Computed values

At the strained cells' levels (r²SCAN, without spin-orbit coupling) level, SSe₂ (space group P2₁/c) (temperature: 900, bands: hse06, carriers: electrons, doping: 19) shows a deformation potential constant E1 for electrons of 2.1 eV.
According to strained cells' levels (r²SCAN, without spin-orbit coupling), AgBSe2 (space group Pna21) (temperature: 900, bands: hse06, carriers: electrons, doping: 19) has a deformation potential constant E1 for electrons of 7.6 eV.
At the strained cells' levels (r²SCAN, without spin-orbit coupling) level, gamma-indium(III) selenide (space group P6₁) shows a deformation potential constant E1 for electrons of 2.0 eV.
According to strained cells' levels (r²SCAN, without spin-orbit coupling), actinium phosphide (space group Fm3̄m) (temperature: 900, bands: hse06, carriers: electrons, doping: 19) has a deformation potential constant E1 for electrons of 5.4 eV.
According to strained cells' levels (r²SCAN, without spin-orbit coupling), MgSb₂ (space group I4₁22) (temperature: 900, bands: hse06, carriers: electrons, doping: 19) has a deformation potential constant E1 for electrons of 2.0 eV.
At the strained cells' levels (r²SCAN, without spin-orbit coupling) level, HfSn2Se4 (space group Pbam) (temperature: 900, bands: hse06, carriers: electrons, doping: 19) shows a deformation potential constant E1 for electrons of 0.8 eV.
According to strained cells' levels (r²SCAN, without spin-orbit coupling), TlSe-type thallium indium disulfide (space group I4/mcm) (temperature: 300, bands: hse06, carriers: electrons, doping: 19) has a deformation potential constant E1 for electrons of 4.3 eV.
At the strained cells' levels (r²SCAN, without spin-orbit coupling) level, CdMgSb₄ (space group F222) (temperature: 600, bands: hse06, carriers: electrons, doping: 19) shows a deformation potential constant E1 for electrons of 3.2 eV.
At the strained cells' levels (r²SCAN, without spin-orbit coupling) level, Hg2W3MoSe6S2 (space group R-3m) shows a deformation potential constant E1 for electrons of 0.9 eV.
At the strained cells' levels (r²SCAN, without spin-orbit coupling) level, PbSe₂Sn (space group P2₁/c) (temperature: 600, bands: hse06, carriers: electrons, doping: 19) shows a deformation potential constant E1 for electrons of 1.6 eV.
At the strained cells' levels (r²SCAN, without spin-orbit coupling) level, Ge2SeS (space group Pmc21) shows a deformation potential constant E1 for electrons of 5.4 eV.
According to strained cells' levels (r²SCAN, without spin-orbit coupling), In6S7 (space group P21/m) has a deformation potential constant E1 for electrons of 1.5 eV.
At the strained cells' levels (r²SCAN, without spin-orbit coupling) level, MgCd2Sb6 (space group F222) (temperature: 600, bands: hse06, carriers: electrons, doping: 19) shows a deformation potential constant E1 for electrons of 2.9 eV.
According to strained cells' levels (r²SCAN, without spin-orbit coupling), tetragonal thallium indium ditelluride (space group I4/mcm) (temperature: 600, bands: hse06, carriers: electrons, doping: 19) has a deformation potential constant E1 for electrons of 1.2 eV.
According to strained cells' levels (r²SCAN, without spin-orbit coupling), AsInSe (space group Pnma) has a deformation potential constant E1 for electrons of 3.1 eV.
At the strained cells' levels (r²SCAN, without spin-orbit coupling) level, Sr4Bi2Te (space group I-42d) (temperature: 600, bands: hse06, carriers: electrons, doping: 19) shows a deformation potential constant E1 for electrons of 2.1 eV.
According to strained cells' levels (r²SCAN, without spin-orbit coupling), Bi₂S₂Te (space group R3m) has a deformation potential constant E1 for electrons of 4.2 eV.
According to strained cells' levels (r²SCAN, without spin-orbit coupling), As₁₆Hg₃Mg (space group P1) (temperature: 600, bands: hse06, carriers: electrons, doping: 19) has a deformation potential constant E1 for electrons of 1.2 eV.
According to strained cells' levels (r²SCAN, without spin-orbit coupling), Hg₂MgS₃ (space group Imm2) has a deformation potential constant E1 for electrons of 3.6 eV.
At the strained cells' levels (r²SCAN, without spin-orbit coupling) level, magnesium orthovanadate (space group R3̄m) shows a deformation potential constant E1 for electrons of 0.7 eV.
At the strained cells' levels (r²SCAN, without spin-orbit coupling) level, KSbSn (space group P6₃mc) (temperature: 300, bands: hse06, carriers: electrons, doping: 19) shows a deformation potential constant E1 for electrons of 2.1 eV.
At the strained cells' levels (r²SCAN, without spin-orbit coupling) level, Ag₂AlBTe₄ (space group I4̄) (temperature: 900, bands: hse06, carriers: electrons, doping: 19) shows a deformation potential constant E1 for electrons of 5.0 eV.
At the strained cells' levels (r²SCAN, without spin-orbit coupling) level, InSbSe (space group Pnma) (temperature: 600, bands: hse06, carriers: electrons, doping: 19) shows a deformation potential constant E1 for electrons of 2.7 eV.
At the strained cells' levels (r²SCAN, without spin-orbit coupling) level, Ba₃CeSe₇ (space group Imm2) shows a deformation potential constant E1 for electrons of 0.7 eV.
According to strained cells' levels (r²SCAN, without spin-orbit coupling), As₃Ga₄P (space group P4̄3m) has a deformation potential constant E1 for electrons of 8.9 eV.
According to strained cells' levels (r²SCAN, without spin-orbit coupling), CsSbSn (space group P6₃mc) (temperature: 600, bands: hse06, carriers: electrons, doping: 19) has a deformation potential constant E1 for electrons of 2.5 eV.
According to strained cells' levels (r²SCAN, without spin-orbit coupling), SrPt2As2 (space group Pbcn) (temperature: 600, bands: hse06, carriers: electrons, doping: 19) has a deformation potential constant E1 for electrons of 1.5 eV.
According to strained cells' levels (r²SCAN, without spin-orbit coupling), AlCsSb₄ (space group Pnma) (temperature: 600, bands: hse06, carriers: electrons, doping: 19) has a deformation potential constant E1 for electrons of 3.9 eV.
At the strained cells' levels (r²SCAN, without spin-orbit coupling) level, As₂Se₆Zn₃ (space group I4̄3m) (temperature: 900, bands: hse06, carriers: electrons, doping: 19) shows a deformation potential constant E1 for electrons of 2.3 eV.
At the strained cells' levels (r²SCAN, without spin-orbit coupling) level, GeSSeSn (space group Pmc2₁) (temperature: 900, bands: hse06, carriers: electrons, doping: 19) shows a deformation potential constant E1 for electrons of 1.8 eV.
According to strained cells' levels (r²SCAN, without spin-orbit coupling), KTl6In7S14 (space group R-3) (temperature: 600, bands: hse06, carriers: electrons, doping: 19) has a deformation potential constant E1 for electrons of 2.0 eV.
At the strained cells' levels (r²SCAN, without spin-orbit coupling) level, Co₄Sb₉Sn₃Y (space group R3) (temperature: 300, bands: hse06, carriers: electrons, doping: 19) shows a deformation potential constant E1 for electrons of 1.4 eV.